r²SCAN+rVV10 with HSE06 band edges predicts that interstitial Cs in CsCdBr3 (space group P63/mmc) (in the growth that favours it most) (remark: further charges may be stable) has an energy of formation for net charge +1 with the electron chemical potential at the VBM of -0.30 eV and an energy of formation for net charge 0 with the electron chemical potential at the VBM of 2.62 eV.